First-principles data

Calculations on a neutral Pt-on-Pd antisite in MgTiPtPd (F-43m) (32-atom cell, from the pure elements) with PBEsol yield a defect formation energy of -0.4 eV.

Calculations on a neutral thallium vacancy (VTl) in a sheet of RuTlOCl$_4$ (relative to the pure elements, supercell of 28 atoms) with r2SCAN+SOC yield a defect formation energy of 2.2 eV.